First-principles data

At the rev-vdW-DF2//r2SCAN+rVV10 level, the reaction HCl(g) → HCl(surface, split or whole) on α-cristobalite SiO2(101) with 4.9 single silanols per nm², after adsorbing 4.9 HCl per nm² (1.63 nm² cell) (remark: not checked against measurements) shows a coverage-averaged reaction energy, 0 → this coverage of -0.50 eV and a mean ΔE<sub>rxn</sub> from 3.7 nm⁻² up to this coverage of -0.54 eV. At the HSE06//r2SCAN+rVV10 level, the reaction F(g) → F(surface) on initially bare Si(100), with buckled dimers (p(2×2)), after adsorbing 8.5 F per nm² (1.18 nm² cell) (remark: r2SCAN+rVV10 missed its lab check on metals; a rebuilt layer, which a real surface needn't reach) shows a coverage-averaged reaction energy, 0 → this coverage of -5.41 eV. At the RPBE//r2SCAN+rVV10 level, the reaction HF(g) → HF(surface, split or whole) on AlN(10-10), with one NH2 on each top Al and one H on each top N, after adsorbing 6.5 HF per nm² (0.93 nm² cell) (remark: not checked against measurements) shows a coverage-averaged reaction energy, 0 → this coverage of -1.31 eV and a mean ΔE<sub>rxn</sub> from 4.3 nm⁻² up to this coverage of -1.24 eV. At the RPBE//r2SCAN+rVV10 level, the reaction HF(g) → F(surface) + 1/2 H2(g) on initially bare Cu(111), after adsorbing 6.1 F per nm² (0.66 nm² cell) (remark: r2SCAN+rVV10 missed its lab check) shows a coverage-averaged reaction energy, 0 → this coverage of 0.26 eV.